GeO8Sn3 [R3m, #160] by PBEsol => calculated density 2.894 g/cc, average nearest-neighbor distance 1.832 angstrom, unit-cell parameter a 6.072 angstrom, lattice parameter c 30.01 angstrom, average distance between Sn and its 4 nearest neighbours 1.909 angstrom
AsGa6P3Sb2 [Pm, #6] by r2SCAN => calculated density 4.927 g/cc, average nearest-neighbor distance 2.420 angstrom, unit-cell parameter a 7.005 angstrom, lattice constant b 4.039 angstrom, lattice parameter c 9.884 angstrom, conventional unit cell angle β 90.04 deg
GaInO6Sc2 [Cm, #8] by PBEsol => calculated density 5.158 g/cc, average nearest-neighbor distance 1.975 angstrom, unit-cell parameter a 12.01 angstrom, lattice constant b 3.186 angstrom, lattice parameter c 6.523 angstrom, conventional unit cell angle β 107.0 deg
Br3I3KLi3Tl2 [Cm, #8] by PBEsol => calculated density 5.050 g/cc, average nearest-neighbor distance 2.972 angstrom, unit-cell parameter a 7.408 angstrom, lattice constant b 12.83 angstrom, lattice parameter c 7.928 angstrom, conventional unit cell angle β 108.1 deg